Task: estimate the B3LYP-D4/C-PCM result for Si–O bond breaking by H$_{3}$PO$_{4}$(aq) in the oxide of SiGe modeled as a SiF$_{3}$-OGe(OH)$_{3}$ cluster (extra explicit waters: 3, etchant: 1 M, mechanism: associative) (remark: this method missed its lab check).
Answer: Gibbs energy rise at 25 °C (between the two points that set ωB97M-V's barrier) 42.4 kJ/mol

Q: What does B3LYP-D4/C-PCM give for the aqueous cleavage of the Si-N bond of SiF3-NHSiH3 (a cluster model of silicon nitride) by HF (2 further explicit waters, etchant at 1 mol/L, associative path) (remark: this method missed its lab check; rough, as its top isn't a saddle; ωB97M-V's Si-N barriers are far below those from measured etch rates)?
A: The Gibbs energy rise at 25 °C (between the two points that set ωB97M-V's barrier) is 46.6 kJ/mol.

Q: What does B3LYP-D4/C-PCM give for the aqueous cleavage of the Ge-Si bond of Ge(SiH3)(OH)2-SiH3 (a cluster model of SiGe) by HF2⁻ (6 further explicit waters, etchant at 1 mol/L, associative path) (remark: this method missed its lab check; ωB97M-V's barriers for Ge and SiGe are far above those from measured etch rates)?
A: The Gibbs energy rise at 25 °C (between the two points that set ωB97M-V's barrier) is 145.0 kJ/mol.

Q: What does B3LYP-D4/C-PCM give for the aqueous oxidation of the Si-Ge bond of Si(OH)F2-GeH3 (a cluster model of SiGe) by peracetic acid (3 further explicit waters, etchant at 1 mol/L, multistep oxidation) (remark: this method missed its lab check; ωB97M-V's barriers for Ge and SiGe are far above those from measured etch rates)?
A: The Gibbs energy rise at 25 °C (between the two points that set ωB97M-V's barrier) is 38.8 kJ/mol.